First-principles data

## WS2 monolayer, recoil ejection of S from the surface, kick 25° from the outward normal at a random open azimuth to the S atom, which has 3 S-W bonds to the surface and is outermost, 1.39 nm² cell at 0 K, one trajectory after a recoil of 6.614 eV
r²SCAN molecular dynamics results
force pulling the S atom back toward the surface at 234.42 fs: 0.11 eV/Å